[RPBE on rescaled rev-vdW-DF2 geometries] In in place of one Ru atom 2.2 Å below the Ru/Si-terminated CsCl-type RuSi(110) surface (remark: the same calculation in rev-vdW-DF2 missed its lab check on pure metals): ΔE_sub (In from InH3(g) − 3/2 H2(g), Ru to Ru(s)) = 1.81 eV, E_segr from a like site at 4.2 Å depth to this site (negative if exothermic) = -0.90 eV
[r²SCAN+rVV10 on rescaled rev-vdW-DF2 geometries] H in place of one Si atom 2.5 Å below the Si-terminated tetragonal WSi2(112) surface, H sits at the side of the vacancy, whose formation is included (remark: the same calculation in rev-vdW-DF2 missed its lab check on pure metals): substitution energy (H taken from gaseous ½ H2, Si returned to solid Si) = 1.74 eV, E_segr from a like site at 4.4 Å depth to this site (negative if exothermic) = -0.51 eV
[r²SCAN+rVV10 on rescaled rev-vdW-DF2 geometries] substitutional N at a site 4.1 Å below the Cu(111) surface, relaxed N position: off-site (remark: the same calculation in rev-vdW-DF2 missed its lab check on pure metals): ΔE_sub (N from NH3(g) − 3/2 H2(g), Cu to Cu(s)) = 3.69 eV
[r²SCAN+rVV10 on rescaled rev-vdW-DF2 geometries] Cl in place of one Ir atom 3.8 Å below the Ir(100) surface (remark: the same calculation in rev-vdW-DF2 missed its lab check on pure metals; the real surface reconstructs, unlike this one): substitution energy of Cl for Ir (Cl referenced to gas-phase HCl minus ½ H2, Ir to solid Ir) = 5.23 eV
[RPBE on rescaled rev-vdW-DF2 geometries] Hf_Co defect 3.8 Å beneath the Si-terminated (111) surface of CoSi2, relaxed Hf position: off-site (remark: the same calculation in rev-vdW-DF2 missed its lab check on pure metals; the thin clean slab is slightly more stable with its upper planes slid; a host atom moved far off its site): formation energy of substitutional Hf on the Co site, referenced to solid Hf and ferromagnetic solid Co = 1.86 eV
[RPBE on rescaled rev-vdW-DF2 geometries] Cl in place of one Si atom in the top plane of the Si-terminated IrSi(011) surface, axes b < a < c, Cl relaxes off the site (remark: the same calculation in rev-vdW-DF2 missed its lab check on pure metals): substitution energy of Cl for Si (Cl referenced to gas-phase HCl minus ½ H2, Si to solid Si) = 1.67 eV
[rev-vdW-DF2] Ag substituting for one Ir atom at a depth of 4.4 Å in Al/Ir-terminated IrAl(110) (remark: this method missed its lab check on pure metals): E_sub (Ag replacing Ir, solid Ag and Ir as references) = 2.16 eV
[PBEsol on r²SCAN geometries] Pt substituting for Ta in amorphous Ta2N, mean of the per-site values (remark: not checked against measurements; a learned potential made the glass): site-substitution energy against elemental bulk Pt and Ta = 1.32 eV
[RPBE on rescaled rev-vdW-DF2 geometries] titanium incorporated substitutionally at one site in the highest atomic plane of the stepped molybdenum (321) surface (remark: the same calculation in rev-vdW-DF2 missed its lab check on pure metals): E_sub (Ti replacing Mo, solid Ti and Mo as references) = -0.80 eV, E_segr from a like site at 4.0 Å depth to this site (negative if exothermic) = -0.01 eV
[rev-vdW-DF2] I in place of one Si atom 3.5 Å below the Ni-terminated δ-Ni2Si(100) surface, axes b < a < c, I relaxes off the site (remark: this method missed its lab check on pure metals; the clean slab may be magnetic; a host atom moved far off its site): substitution energy of I for Si (I referenced to gas-phase HI minus ½ H2, Si to solid Si) = 3.40 eV
[r²SCAN+rVV10 on rescaled rev-vdW-DF2 geometries] Pt_Co defect 3.0 Å beneath the Co/Si-terminated (100) surface of CoSi (remark: the same calculation in rev-vdW-DF2 missed its lab check on pure metals; the slab may have a lower magnetic state; the clean slab may be magnetic): formation energy of substitutional Pt on the Co site, referenced to solid Pt and ferromagnetic solid Co = 0.37 eV
[r²SCAN+rVV10 on rescaled rev-vdW-DF2 geometries] substitutional F at a site 1.9 Å below the Pd(100) surface (remark: the same calculation in rev-vdW-DF2 missed its lab check on pure metals; metastable, as the impurity lies over 1 eV lower away from the site): substitution energy of F for Pd (F referenced to gas-phase HF minus ½ H2, Pd to solid Pd) = 2.58 eV, E_segr from a like site at 3.9 Å depth to this site (negative if exothermic) = 0.07 eV
[RPBE on rescaled rev-vdW-DF2 geometries] substitutional Cu at a lattice site 4.0 Å below the ferromagnetic Ni(111) surface (remark: the same calculation in rev-vdW-DF2 missed its lab check on pure metals): formation energy of substitutional Cu on the Ni site, referenced to solid Cu and ferromagnetic solid Ni = 0.19 eV
[r²SCAN+rVV10 on rescaled rev-vdW-DF2 geometries] Cu in place of one Ni atom 2.1 Å below the Al/Ni-terminated NiAl(110) surface (remark: the same calculation in rev-vdW-DF2 missed its lab check on pure metals): formation energy of substitutional Cu on the Ni site, referenced to solid Cu and ferromagnetic solid Ni = 0.76 eV, E_segr from a like site at 4.2 Å depth to this site (negative if exothermic) = -0.07 eV
[RPBE on r²SCAN geometries] Ir substituting for Ti in amorphous Ru50Ti50, mean of the per-site values (remark: not checked against measurements; a learned potential made the glass; only 1 site gave a value): site-substitution energy against elemental bulk Ir and Ti = 0.21 eV
[rev-vdW-DF2] Si in place of one Ti atom 4.7 Å below the Si-terminated C54-TiSi2(111) surface, axes a < b < c (remark: this method missed its lab check on pure metals; the clean surface is partly reconstructed): E_sub (Si replacing Ti, solid Si and Ti as references) = 4.05 eV
[BEEF-vdW on rescaled rev-vdW-DF2 geometries] Br in place of one Ru atom in the top plane of the stepped Ru(10-15) surface, Br relaxes off the site (remark: the same calculation in rev-vdW-DF2 missed its lab check on pure metals): substitution energy of Br for Ru (Br referenced to gas-phase HBr minus ½ H2, Ru to solid Ru) = -1.46 eV, E_segr from a like site at 3.9 Å depth to this site (negative if exothermic) = -5.74 eV
[rev-vdW-DF2] substitutional Mg at a site 4.3 Å below the Rh(111) surface (remark: this method missed its lab check on pure metals): E_sub (Mg replacing Rh, solid Mg and Rh as references) = -0.56 eV
[RPBE on rescaled rev-vdW-DF2 geometries] P substituting for one Al atom in the top layer of Al/Sc-terminated Al3Sc(111) (remark: the same calculation in rev-vdW-DF2 missed its lab check on pure metals): ΔE_sub (P from PH3(g) − 3/2 H2(g), Al to Al(s)) = -0.52 eV, E_segr from a like site at 4.9 Å depth to this site (negative if exothermic) = -0.71 eV
[DFT-r2SCAN] Ir substituting for Zr in amorphous Ni50Zr50, mean of the per-site values (remark: not checked against measurements; a learned potential made the glass; only 2 sites gave a value): site-substitution energy against elemental bulk Ir and Zr = -0.87 eV
[rev-vdW-DF2] As-substituted Al3Ti(110) (Al-terminated, one Al → As, site depth 1.1 Å) (remark: this method missed its lab check on pure metals): ΔE_sub (As from AsH3(g) − 3/2 H2(g), Al to Al(s)) = -1.32 eV, E_segr from a like site at 4.0 Å depth to this site (negative if exothermic) = -0.10 eV
[rev-vdW-DF2] Hf-substituted NiSi2(111) (Si-terminated, one Si → Hf, site depth 1.4 Å) (remark: this method missed its lab check on pure metals): E_sub (Hf replacing Si, solid Hf and Si as references) = 0.56 eV, E_segr from a like site at 4.6 Å depth to this site (negative if exothermic) = 0.53 eV
[RPBE on rescaled rev-vdW-DF2 geometries] Cu_Ta defect 4.0 Å beneath the Al-terminated (110) surface of Al3Ta (remark: the same calculation in rev-vdW-DF2 missed its lab check on pure metals): E_sub (Cu replacing Ta, solid Cu and Ta as references) = 1.42 eV
[PBEsol on r²SCAN geometries] Si on Ta's site in amorphous Ta50Si20N30, mean over sites (remark: not checked against measurements; a learned potential made the glass): site-substitution energy against elemental bulk Si and Ta = 1.45 eV
[r²SCAN+rVV10 on rescaled rev-vdW-DF2 geometries] Si in place of one N atom in the top plane of the N-terminated ε-TaN(10-11) surface, relaxed Si position: off-site (remark: the same calculation in rev-vdW-DF2 missed its lab check on pure metals; metastable, as the impurity lies lower away from the site): substitution energy (Si taken from solid Si, N returned to gaseous NH3 minus 3/2 H2) = 1.86 eV, E_segr from a like site at 4.8 Å depth to this site (negative if exothermic) = -4.06 eV
[rev-vdW-DF2] W-substituted ZrSi2(021) (Si-terminated, one Si → W, site depth 0.4 Å), axes c < a < b, W relaxes off the site (remark: this method missed its lab check on pure metals; a host atom moved far off its site): E_sub (W replacing Si, solid W and Si as references) = 2.11 eV, E_segr from a like site at 5.3 Å depth to this site (negative if exothermic) = -1.14 eV
[BEEF-vdW on rescaled rev-vdW-DF2 geometries] substitutional Ta at a site 2.2 Å below the Nb(110) surface (remark: the same calculation in rev-vdW-DF2 missed its lab check on pure metals): E_sub (Ta replacing Nb, solid Ta and Nb as references) = -0.04 eV, E_segr from a like site at 4.6 Å depth to this site (negative if exothermic) = -0.02 eV
[rev-vdW-DF2] substitutional F at a site 4.4 Å below the W(110) surface, relaxed F position: off-site (remark: this method missed its lab check on pure metals): substitution energy of F for W (F referenced to gas-phase HF minus ½ H2, W to solid W) = 4.61 eV
[r²SCAN+rVV10 on rescaled rev-vdW-DF2 geometries] Ni substituting for one Co atom at a depth of 0.2 Å in Al/Co-terminated CoAl(110) (remark: the same calculation in rev-vdW-DF2 missed its lab check on pure metals; the slab may have a lower magnetic state): substitution energy (Ni taken from ferromagnetic solid Ni, Co returned to ferromagnetic solid Co) = -0.70 eV, E_segr from a like site at 4.1 Å depth to this site (negative if exothermic) = -0.58 eV
[RPBE on rescaled rev-vdW-DF2 geometries] I_Si defect in the topmost plane of the Si-terminated (10-12) surface of TaSi2, relaxed I position: off-site (remark: the same calculation in rev-vdW-DF2 missed its lab check on pure metals): substitution energy of I for Si (I referenced to gas-phase HI minus ½ H2, Si to solid Si) = -0.58 eV, E_segr from a like site at 4.2 Å depth to this site (negative if exothermic) = -4.91 eV
[r²SCAN+rVV10 on rescaled rev-vdW-DF2 geometries] B substituting for one Si atom at a depth of 4.9 Å in Ni/Si-terminated NiSi(111), lattice parameters b < a < c (remark: the same calculation in rev-vdW-DF2 missed its lab check on pure metals): ΔE_sub (B from BH3(g) − 3/2 H2(g), Si to Si(s)) = 0.34 eV
[RPBE on rescaled rev-vdW-DF2 geometries] As_Nb defect 0.7 Å beneath the Si-terminated (10-12) surface of NbSi2, relaxed As position: off-site (remark: the same calculation in rev-vdW-DF2 missed its lab check on pure metals): ΔE_sub (As from AsH3(g) − 3/2 H2(g), Nb to Nb(s)) = 1.14 eV